Calculated properties

Calculations on tetragonal TiInCuS4 (space group P4122) with DFT-HSE06 yield a computed energy band gap of 0.96 eV.

With DFT-r2SCAN, we obtain for orthorhombic CoTh (space group Cmcm) a computed energy band gap of 0.00 eV.

With DFT-HSE06, we obtain for rhombohedral Sn2CaN2 (space group R-3m) a computed energy band gap of 1.87 eV.

With DFT-HSE06, we obtain for orthorhombic Sc2BaS4 (space group Pnma) a computed energy band gap of 2.26 eV.

Calculations on Ba2Pa2O7 (space group Fd-3m) with r2SCANh yield a computed energy band gap of 2.37 eV.

With DD-RSH-CAM with spin-orbit coupling, we obtain for BaLuHO2 (space group P4/mmm) a computed energy band gap of 4.77 eV.

With DFT-HSE06, we obtain for LiLa2TaO6 (space group P21/c) a computed energy band gap of 5.63 eV.

Calculations on monoclinic Mg30SiTe32 (space group Cm) with DFT-HSE06 yield a computed energy band gap of 1.68 eV.

With DFT-PBEsol, we obtain for orthorhombic PdTa6Te (space group Cmcm) a computed energy band gap of 0.00 eV.

With r2SCAN+rVV10, we obtain for rhombohedral strontium carbonate (space group R3m) a computed energy band gap of 5.11 eV.

With DFT-HSE06, we obtain for monoclinic MgZnN2H4F2 (space group P21) a computed energy band gap of 4.84 eV.

Calculations on orthorhombic Zn2BeSi3As6 (space group Fdd2) with DFT-HSE06 yield a computed energy band gap of 1.68 eV.

With DFT-HSE06, we obtain for BaZn(PO4)F (space group P1) a computed energy band gap of 6.32 eV.

Calculations on orthorhombic Ru2Sr7O12 (space group P21212) with DFT-r2SCAN yield a computed energy band gap of 1.42 eV.

Calculations on monoclinic V8RuCu7O32 (space group C2/m) with r2SCAN+U+rVV10 yield a computed energy band gap of 0.09 eV.

With HSE06+D3, we obtain for orthorhombic germanium(IV) sulfide (space group Ibam) a computed energy band gap of 2.93 eV. When GeS2 (phase not stated) is measured, the band gap is 3.4 eV.

With DD-RSH-CAM with spin-orbit coupling, we obtain for rhombohedral yttrium sesquitelluride (space group R-3m) a computed energy band gap of 1.44 eV.

With r2SCAN+rVV10, we obtain for rhombohedral SiPCl (space group R3m) a computed energy band gap of 2.58 eV.

With DFT-HSE06, we obtain for orthorhombic Ta4Hf3Ba8O24 (space group Cmmm) a computed energy band gap of 4.29 eV.

Calculations on orthorhombic HfLu2O5 (space group Pnma) with DFT-HSE06 yield a computed energy band gap of 4.96 eV.

Calculations on triclinic Zr3Hf4BiO16 (space group P1) with DFT-HSE06 yield a computed energy band gap of 1.73 eV.

Calculations on rhombohedral BaRb3IO6 (space group R-3c) with DFT-r2SCAN yield a computed energy band gap of 2.47 eV.

With DFT-HSE06, we obtain for CaB5C2N2H3 (space group Cm) a computed energy band gap of 3.03 eV.

With DFT-HSE06, we obtain for triclinic Mo12ZrLu6EuO48 (space group P1) a computed energy band gap of 0.85 eV.